[PBEsol+D3(BJ)] BaSrHgSb2 in Cmc2_1, No. 36: formation energy = -1.00 eV per atom
[HSE06] La2Ag2SiGa in P3m1 (remark: doubtful: it includes the strain energy of another functional's geometry): formation energy = -0.55 eV per atom
[PBEsol] Mg2Sn2Se3Te in Cm, No. 8: formation energy = -0.72 eV per atom
[BEEF-vdW] Ba2MgInAl6 in C222: formation energy = -0.23 eV per atom
[rVV10] MoVS2Se2 in P-6m2, No. 187: formation energy = -0.78 eV per atom
[HSE06] Mg3Hf3Ir3In2Ga in Imm2, No. 44: formation energy = -0.60 eV per atom
[PBEsol] Cu2SiSe3 in Imm2: formation energy = -0.27 eV per atom
[HSE06] HfSnS4 in Pnc2, No. 30: formation energy = -0.90 eV per atom
[r²SCAN] Rb2FCl in R-3m, No. 166: formation energy = -2.52 eV per atom
[mBEEF] NbPd in P4/mmm, No. 123: formation energy = -0.38 eV per atom
[r²SCAN] Ra2ZnWO6 in Fm-3m, No. 225: formation energy = -2.61 eV per atom
[rMS-RPBEl] L10 VIr in P4/mmm, No. 123: formation energy = -0.56 eV per atom
[PET-OMAD-S (machine-learned potential)] Rb2Sb2STe2Se in P1, No. 1: formation energy = -0.56 eV per atom
[LDA] CdPb3Se3Te in R3m: formation energy = -0.36 eV per atom
[rVV10] Ge2BiNbO6 in R3, No. 146: formation energy = -1.75 eV per atom
[OFR2] Hg2Zn2STe3 in Pm, No. 6 (remark: doubtful: it includes the strain energy of another functional's geometry): formation energy = -0.30 eV per atom